Calculations on MnCoP (No. 62) with r²SCAN yield an energy of antiparallel relative to parallel spins with identical cell and atomic positions of 52.2 meV per magnetic atom, a change in the magnetic energy difference (antiparallel minus parallel) per 1% volume increase of -1.58 meV per magnetic atom, an excess volume ΔV/V of the FM configuration over the antiparallel configuration of -0.43 % and a FM/AFM ratio of local magnetic moment magnitudes of 0.97.